Calculated properties

When a surface Co atom (bonded to 9 Co, and to C of the adsorbate; 0.1 Å above the adsorbate-free surface's top heavy atom; one of 3 alike) beside the adsorbed product of the step Mo(CO)6 → Mo(CO)5* + CO* on pristine cobalt (0001) substrate (θ = 1.19 nm⁻²) is calculated with PBEsol ΔSCF on r²SCAN+rVV10 geometries (remark: its lab check passed, but had no case like this; the product may have lower forms; about the mean of a spin-split line), the ΔBE(Co 2p3/2) vs. the substrate peak is -0.16 eV.